{"compound": "OH-terminated amorphous Al2O3 (7.2 OH nm⁻²)", "system": "reaction [C4H4N]* + MoCl5 → Cl* + [C4H4N]MoCl4 at a full inhibitor layer of pyrrole (bound by pyrrole + OH* → C4H4N* + H2O; 2.7 per nm²), less one molecule per cell,, A = 1.11 nm² per cell", "method": "optB88-vdW//r2SCAN+rVV10", "remark": "not checked against measurements; from a constrained structure, not a true saddle; one patch of a glass that a learned potential made; the slab has a lower form", "transition-state energy relative to the separated reactants [eV]": -0.99, "reaction barrier from the adsorbed state [eV]": 0.78}
{"compound": "TaI3 on N-terminated ε-TaN(10-11)", "method": "detailed balance with unit sticking on r2SCAN+rVV10//rev-vdW-DF2", "remark": "the same calculation in rev-vdW-DF2 missed its lab check on binding energies; some starts fell apart, so it may be short-lived", "common logarithm of the desorption rate coefficient k_des in s⁻¹ at 200 °C": -53.3, "common logarithm of the desorption rate coefficient k_des in s⁻¹ at 300 °C": -40.7, "common logarithm of the desorption rate coefficient k_des in s⁻¹ at 400 °C": -31.9}
{"compound": "gaseous H2", "system": "name: hydrogen", "method": "ωB97M-V without VV10//ωB97X-D3(BJ)", "permanent electric dipole moment [D]": 0.00}
{"compound": "the reaction Mo(N(CH3)2)* + H* → Mo* + HN(CH3)2* on Si-terminated Mo3Si(110)", "method": "harmonic transition-state theory on rev-vdW-DF2", "remark": "this method missed its lab check on barriers; the saddle is only one stage's, and another may be higher; DFT didn't follow the whole path", "log10 of the forward rate constant in site⁻¹ s⁻¹ at 200 °C and unit coverages": -1.0, "log10 of the forward rate constant in site⁻¹ s⁻¹ at 300 °C and unit coverages": 1.6, "log10 of the forward rate constant in site⁻¹ s⁻¹ at 400 °C and unit coverages": 3.5, "log10 k_b (s⁻¹ per site, unit coverages) at 300 °C": 4.7}
{"compound": "Si2N2O", "space_group": "Cmc21", "system": "C on N's site next to C on N's site, charge +2, C1 symmetry", "method": "HSE06 at r2SCAN's lattice", "remark": "the structure may be metastable in r2SCAN", "carbon–carbon bond distance in the defect centre [Å]": 1.411}
{"compound": "Si(111) surface with its remaining dangling bonds terminated by H", "system": "reaction BCl3(g) → BCl2* + Cl* (dissociative adsorption) at two neighbouring top atoms (bare Si and bare Si), A = 1.15 nm² per surface cell", "method": "RPBE//r2SCAN+rVV10", "remark": "not checked against measurements", "reaction energy from separated reactants to product [eV]": -1.81}
{"compound": "strontium–platinum neutral-atom pair in isolation", "system": "zero of energy at infinitely separated atoms, lowest electronic state obtained", "method": "scalar-relativistic ωB97M-V", "remark": "not checked against measurements", "interatomic potential energy U(r) at r = 0.35 Å [eV]": 10040.1, "interatomic potential energy U(r) at r = 0.4 Å [eV]": 6916.9, "interatomic potential energy U(r) at r = 0.45 Å [eV]": 4862.3, "interatomic potential energy U(r) at r = 0.5 Å [eV]": 3446.1, "interatomic potential energy U(r) at r = 0.6 Å [eV]": 1842.7, "interatomic potential energy U(r) at r = 0.7 Å [eV]": 1066.9}
{"compound": "β-Ga2O3", "space_group": "C2/m, No. 12", "system": "As incorporated on the O sublattice, 4-fold Ga-coordinated O site, mean distance 2.01 Å, total magnetic moment 0 μB for q = +5 and 1 μB for q = +4", "method": "DD-r2SCAN + one-dimensional multiphonon theory with HSE06 coupling", "remark": "it has rearranged away from the named sites; the same atoms are lower as another defect; one charge is never the lowest (negative U); an unsure charge correction; from an extrapolated curve; near or past the s-wave limit, so it only shows fast capture; such values missed their lab check badly, and real capture can be far faster", "electron trapping cross-section at 300 K, direct multiphonon mechanism, trap charge +5 before capture [cm²]": 5.5e-14}
{"compound": "wurtzite GaN alloyed with Zn and Si at 25% and 25% of the cation sites, respectively", "system": "stress-free, Ga24Zn12Si12N48 SQS supercell, one configuration", "method": "r2SCAN", "remark": "not checked against measurements", "piezoelectric coupling coefficient k_t^2 [%]": 1.4}
{"compound": "Ga vacancy containing extra H near the interface of amorphous Al2O3 on amorphous InGa3Zn2O8", "system": "2.2 Å from interface 1 on the amorphous InGa3Zn2O8 side", "method": "HISS", "remark": "one site in one model; the defect moves or rebonds away from this site; includes a wider rearrangement of the stack; the same calculation in HSE06 missed its lab check", "(0/-2) charge transition level above the VBM of amorphous InGa3Zn2O8 [eV]": 2.09}
{"compound": "vitreous MgSiO3", "system": "reaction Si-O + H2O → Si-OH + H-O of one molecule with one Si-O bond, at one 1.55 Å bond picked for a low transition state, with the attacked Si bonded to 4 O, and the leaving O to 1 Si and 1 Mg at an angle of 151° to the bond, with the molecule beside it, before it reacts", "method": "r2SCAN+rVV10", "remark": "a learned potential made the glass; other bonds change too", "Bader atomic charge Q of the attacked silicon centre [e]": 3.22, "AIM charge on the departing oxygen atom [e]": -1.58, "Bader charge on the O atom of the molecule [e]": -1.39, "AIM charge on the hydrogen atom being transferred [e]": 0.66}
{"compound": "Ta3AlC2 MAX phase", "system": "J ⟂ [-12-10] within the (10-10) surface plane, single crystal, Fuchs-Sondheimer-type diffuse surfaces with p = 0", "method": "r2SCAN + a Boltzmann size-effect model", "remark": "not checked against measurements; its bulk resistivity comes from a calculation that missed its lab check", "square-wire resistivity at 295 K and 5 nm linewidth [μΩ cm]": 218, "square-wire resistivity at 295 K and 10 nm linewidth [μΩ cm]": 128, "square-wire resistivity at 295 K and 20 nm linewidth [μΩ cm]": 81.4}
{"compound": "one Mo atom on free-standing monolayer 1H-MoS2 with a vacancy of one Mo and all its six S neighbours", "system": "at the top of the penetration barrier", "method": "r2SCAN+rVV10", "vertical distance from the sheet midplane [Å]": 0.41, "Bader charge on the Mo atom [e]": 0.38, "Hirshfeld spin moment of Mo [μ_B]": 2.38, "net spin moment [μ_B]": 0, "shortest Mo-Mo distance [Å]": 2.89, "E_def of the sheet [eV]": 0.83}
{"compound": "Si0.5Ge0.5(100)-(2×1), with one H on each dimer atom", "system": "reaction Ge-H* + AsH3 → Ge-AsH2* + H2, 1.22 nm² cell, gas at 10 Pa", "method": "transition-state theory on ωB97M-V//r2SCAN+rVV10", "remark": "r2SCAN+rVV10 missed its lab check on sticking probabilities; one random arrangement of the alloy; with estimated vibrations", "log10(r_net / s⁻¹) per site at 150 °C, competing reactions neglected": -23.5, "log10(r_net / s⁻¹) per site at 250 °C, competing reactions neglected": -18.6, "log10(r_net / s⁻¹) per site at 350 °C, competing reactions neglected": -15.3, "log10(r_net / s⁻¹) per site at 450 °C, competing reactions neglected": -12.9}
{"compound": "SH/H-terminated Ge(100)-(2×1) (one of each per dimer, all SH on the same side of the dimer row)", "system": "band of the Ge-S stretch of SH bonded to Ge (mixed with the motion of the slab's own bonds; 4 modes per cell), in-plane cell area of 1.3 nm²", "method": "r2SCAN+rVV10", "⟨d⟩ of the stretching bonds [Å]": 2.247, "bond-parallel Cartesian force constant k_∥ between the two bonded atoms [eV/Å²]": 10.2}
{"compound": "Al(CH3)3Br_ads on molybdenum (321)", "method": "rev-vdW-DF2", "remark": "some starts fell apart, so it may be short-lived", "total net Bader charge summed over the adsorbate atoms [e]": -0.65, "adsorption-induced work function shift Δφ for a surface area of 1.11 nm² per adsorbate [eV]": -0.20, "harmonic ν_max of the adsorbate [cm-1]": 3010}